We ran r2SCAN+rVV10 on Ba₂ZnSnTe₅ (space group Cmc2₁) and found that its average partial charge on barium by Bader partitioning is 1.40 e, its average partial charge on zinc by Bader partitioning is 0.52 e, its average partial charge on tin by Bader partitioning is 0.76 e and its average partial charge on tellurium by Bader partitioning is -0.81 e.
When double perovskite La₂MnCrO₆ is calculated with r2SCAN+U, the average partial charge on lanthanum by Bader partitioning is 2.15 e, the average partial charge on manganese by Bader partitioning is 1.83 e, the average partial charge on chromium by Bader partitioning is 1.84 e and the average partial charge on oxygen by Bader partitioning is -1.33 e.
We ran r2SCAN+rVV10 on LiBaInSb₂ (space group I4̄m2) and found that its average partial charge on lithium by Bader partitioning is 0.87 e, its average partial charge on barium by Bader partitioning is 1.36 e, its average partial charge on indium by Bader partitioning is 0.28 e and its average partial charge on antimony by Bader partitioning is -1.25 e.
We ran DFT (r2SCAN) on LaNiPtAl (space group R3m) and found that its average partial charge on lanthanum by Bader partitioning is 1.54 e, its average partial charge on nickel by Bader partitioning is -0.96 e, its average partial charge on platinum by Bader partitioning is -2.25 e and its average partial charge on aluminum by Bader partitioning is 1.67 e.